crystal & case & functional & remark & lowest-energy charge state with the Fermi level at the GaN valence band edge [e] & stable charge state at the CBM of GaN [e] \\
\hline
an O vacancy near the interface of SiO2 on the polar faces of GaN & 1.8 Å into the amorphous SiO2 from interface 2, the N face, (000-1), of GaN against SiO2, at a site bonded to 1 Ga + 1 Si & HSE06 & one site in one model; shallow levels aren't counted; the defect moves or rebonds away from this site & 2 & 0.00 \\